Simulation summary

clean Si(001)-2x1, Ge top layer, reaction Si (adatom) + Ge (top layer) → Si (top layer) + Ge (adatom) (incorporation of an adatom), surface supercell of 2.36 nm² / RPBE//r²SCAN+rVV10 (remark: not checked against measurements) / incorporation energy ΔE (exothermic negative): -0.32 eV
amorphous In-Ga-O with In:Ga = 3:1, O atom (neighbours Ga at 1.81 Å (which has 4 O), In at 2.12 Å (5 O), In at 2.16 Å (5 O); 3.39 Å from the defect) at an O vacancy (charge 0; the missing O was bonded to 4 In; nearest metals In at 1.9 Å, In at 2.1 Å, In at 2.3 Å, In at 3.0 Å and Ga at 3.2 Å), broadened by 1 eV, energy scale aligned to the experimental peak of ZnO / r²SCAN with a full core hole (remark: such values missed their lab check; a learned potential made the glass; it may ionize in a larger cell) / photon energy at which the O K-edge absorption cross section first reaches 0.25 Mb: 531.86 eV / spectral centroid E$_{c}$ of the oxygen K-edge absorption in the range 528 to 548 eV: 538.55 eV / position of the 1st of 2 absorption peaks at the O K edge: 534.4 eV / O K-edge photoabsorption peak location (no. 2 of 2): 536.6 eV
WF$_{5}$Cl⁺ → WF$_{5}$⁺ + Cl (gas phase) / ωB97M-V//ωB97X-D3(BJ) (remark: not checked against measurements) / ΔE of dissociation at 0 K: 0.68 eV
F interstitial in amorphous Ga-Zn-O (Ga:Zn = 1:2), fluoride bridging three Zn atoms when the charge is -1, Zn–F bonds 1.98 Å, 2.09 Å and 2.13 Å long, E$_{F}$ at the conduction band bottom, F chemical potential taken from ½F$_{2}$ / DFT (r2SCAN) (remark: a learned potential made the glass; not checked against measurements; one site in one model; includes a lasting rearrangement of the glass) / formation energy in charge state -1: -3.53 eV
HfBr$_{3}$ adsorbate on the Hf/N-terminated HfN(100) facet / detailed balance with unit sticking on RPBE//rev-vdW-DF2 (remark: the same calculation in rev-vdW-DF2 missed its lab check on binding energies) / log10(k$_{des}$/s⁻¹) at 200 °C: -9.2 / log10(k$_{des}$/s⁻¹) at 300 °C: -4.5 / log10(k$_{des}$/s⁻¹) at 400 °C: -1.2
amorphous In-Zn-O with In:Zn = 1:3, H atom (neighbours Zn at 1.64 Å (which has 3 O), Zn at 1.65 Å (3 O); nearest O at 2.65 and 2.74 Å; H at 2.18 Å) at an O vacancy holding two H (charge 0; as two H on metals; the missing O was bonded to 1 In and 3 Zn; nearest metals Zn at 2.1 Å, Zn at 2.1 Å, Zn at 2.3 Å, In at 2.3 Å and Zn at 3.2 Å) / LAK on r²SCAN geometries (remark: such values missed their lab check, which had only other elements; a learned potential made the glass) / C_Q(²H): 0.076 MHz / electric field gradient asymmetry parameter: 0.35
GaAs (F-43m) with Si on 3.12% of the Ga sites (6.9×10²⁰ cm⁻³), periodic array of neutral dopants, at the undoped r2SCAN lattice, no spin-orbit coupling / DFT (r2SCAN) (remark: not checked against measurements) / folding-corrected band slope dE/dk at the Fermi surface relative to the undoped band's: 0.99 / spectral weight of the band crossing E$_{F}$ after unfolding: 84 % / contribution of silicon orbitals to the band on the Fermi surface (FS): 6.2 % / projected weight of the undoped band on the atom to be replaced, at the Fermi surface: 1.9 %
wurtzite GaN alloyed with Ca and Hf at 16.7% and 16.7% of the cation sites, respectively, (0001) film, ε$_{xx}$ = ε$_{yy}$ = 0%, single SQS cell (Ga$_{32}$Ca$_{8}$Hf$_{8}$N$_{48}$), single ferroelectric domain / DFT-PBEsol (remark: not checked against measurements) / elastic tensor component C$_{11}$: 236 GPa / elastic tensor component C$_{12}$: 120 GPa / elastic tensor component C$_{13}$: 108 GPa / elastic tensor component C$_{33}$: 210 GPa / elastic tensor component C$_{44}$: 63 GPa